A C atom (in CH3; bonded to 3 H, and to Ga of the surface) of reacted GaMe3 (split into C2H6Ga (on As) and CH3 (on Ga)) on pristine GaAs (110) facet (θ = 0.74 nm⁻²) was studied in PBEsol ΔSCF on r²SCAN+rVV10 geometries (remark: its lab check passed, but had no case like this; other products may be lower), where its core-level C 1s binding energy (from the vacuum level of the adsorbate-free surface, calibrated to one measured line) equals 288.11 eV.
A C atom (in C14H17Ru; bonded to H, 2 C and Ru; one of 4 alike) of reacted Ru(EtCp)2 (split into C14H17Ru (on Ir) and H (on Ir)) on bare Ir(111) (coverage 0.98 per nm²) was studied in PBEsol ΔSCF on r²SCAN+rVV10 geometries (remark: its lab check passed, but had no case like this; other products may be lower; a charge-transfer final state, so the main line may lie higher), where its core-level C 1s binding energy (from the Fermi level, calibrated to one measured line) equals 284.61 eV.
A C atom (bonded to 3 H and I) of gaseous iodomethane (CH3I) (free molecule) was studied in RPBE ΔSCF on r²SCAN+rVV10 geometries, where its core-level C 1s binding energy (from the vacuum level, calibrated to one measured line) equals 291.54 eV and its core-level C 1s binding-energy shift (relative to C bonded to 4 H in gaseous CH4) equals 0.70 eV.
A C atom (bonded to H and 2 N; C-N 1.33 to 1.35 Å) of intact adsorbed 1,2,4-triazole on H/Ru(0001) (1 ML, fcc hollow) (θ = 0.99 nm⁻²) was studied in RPBE ΔSCF on r²SCAN+rVV10 geometries (remark: its lab check passed, but had no case like this), where its core-level C 1s binding energy (from the Fermi level, calibrated to one measured line) equals 285.83 eV.
Within r²SCAN ΔSCF on r²SCAN+rVV10 geometries, a C atom (bonded to O and 2 C) of intact adsorbed hexafluoroacetylacetone (enol) on Si$_3$N$_4$(0001) (β phase, NH$_2$: 6.0 nm⁻², NH: 6.0 nm⁻²) (θ = 0.67 nm⁻²) (remark: its lab check passed, but had no case like this; at best metastable, as a reacted form is lower) is found to have a core-level C 1s binding energy (from the vacuum level of the adsorbate-free surface, calibrated to one measured line) of 290.20 eV.
A C atom (in C10H26HfN3; bonded to 2 H, N and C; one of 5 alike) of the adsorbed product of the step O-Hf(NEt2)3* → O-Hf(NHEt)(NEt2)2* + CH2=CH2 (earlier: Hf(NEt2)4 binds at O-H and loses NEt2 as HNEt2) on hydroxylated α-cristobalite SiO$_2$(101) (single silanols, 4.9 OH/nm²) (θ = 0.61 nm⁻²) was studied in PBEsol ΔSCF on r²SCAN+rVV10 geometries (remark: its lab check passed, but had no case like this; the product may have lower forms), where its core-level C 1s binding energy (from the vacuum level of the adsorbate-free surface, calibrated to one measured line) equals 290.75 eV.
A C atom (bonded to 3 H and Al) of intact adsorbed AlMe2Cl on pristine TiN (100) facet (θ = 0.86 nm⁻²) was studied in RPBE ΔSCF on r²SCAN+rVV10 geometries (remark: its lab check passed, but had no case like this), where its core-level C 1s binding energy (from the Fermi level, calibrated to one measured line) equals 284.43 eV.
A C atom (bonded to 3 H and Al) of intact adsorbed AlMeCl2 on bare Si(100), with buckled dimers (p(2×2)) (coverage 0.85 per nm²) was studied in PBEsol ΔSCF on r²SCAN+rVV10 geometries (remark: its lab check passed, but had no case like this; at best metastable, as a reacted form is lower), where its core-level C 1s binding energy (from the vacuum level of the adsorbate-free surface, calibrated to one measured line) equals 289.12 eV.
Within r²SCAN ΔSCF on r²SCAN+rVV10 geometries, a C atom (bonded to 3 H and Ga; one of 3 alike) of intact adsorbed GaMe3 on amorphous HfO$_2$ with a surface OH density of 6.7 nm⁻² (θ = 0.84 nm⁻²) (remark: its lab check passed, but had no case like this; one small patch, and a learned potential made the glass) is found to have a core-level C 1s binding energy (from the vacuum level of the adsorbate-free surface, calibrated to one measured line) of 287.47 eV.
A C atom (in C6H17HfN2O; bonded to 3 H and C; one of 2 alike) of the adsorbed product of the step O-Hf(NEtMe)3* + H2O → O-Hf(NEtMe)2(OH)* + HNEtMe (earlier: Hf(NEtMe)4 binds at O-H and loses NEtMe as HNEtMe) on hydroxylated α-Al$_2$O$_3$ (0001) facet with bridge-bonded OH at a surface concentration of 15.3/nm² (θ = 0.73 nm⁻²) was studied in HSE06 ΔSCF on r²SCAN+rVV10 geometries (remark: its lab check passed, but had no case like this; the product may have lower forms), where its core-level C 1s binding energy (from the vacuum level of the adsorbate-free surface, calibrated to one measured line) equals 288.77 eV.
Within RPBE ΔSCF on r²SCAN+rVV10 geometries, a C atom (bonded to 3 H and C; one of 2 alike) of intact adsorbed acetylacetone (enol) on clean cubic TaN(100) in a distorted geometry (θ = 0.65 nm⁻²) (remark: its lab check passed, but had no case like this; the thin slab distorts; the surface is metastable, as it has a lower form; the slab is probably too thin, so it may be 0.4 eV off; at best metastable, as a reacted form is lower) is found to have a core-level C 1s binding energy (from the Fermi level, calibrated to one measured line) of 285.31 eV.
Within r²SCAN ΔSCF on r²SCAN+rVV10 geometries, a C atom (in CO; bonded to O, and to 2 Ru of the surface) of reacted W(CO)6 (split into C4O4W (on Al and Ru) and 2 × CO (on Ru)) on bare RuAl(110) (coverage 1.00 per nm²) (remark: its lab check passed, but had no case like this; other products may be lower) is found to have a core-level C 1s binding energy (from the Fermi level, calibrated to one measured line) of 285.72 eV.